Ga2MgS3Se (space group P1, triclinic) / HSE06 / calculated smallest valence-to-conduction band gap at the same k-point 3.574 eV
CrNi4Pd (space group F-43m, cubic) / r2SCAN+rVV10 (remark: not the ground state) / calculated energy gap 0.00 eV
Br2HgI2Zr2 (space group C2/m, monoclinic) / HSE06 (remark: doubtful: it relaxed to a cell whose proportions differ from the given one's by over 8%) / volume per atom 36.7 Å^3/atom
AsBa2 (space group I4/mmm, tetragonal), +3% biaxial strain in the (100) plane, other dimensions held / HSE06 / electronic DOS in a window of about ±0.2 eV centered on the Fermi energy 0.348 states/eV per atom / elastic strain energy 15.77 meV atom⁻¹ / average in-plane normal stress (+ tensile, − compressive) 2.092 GPa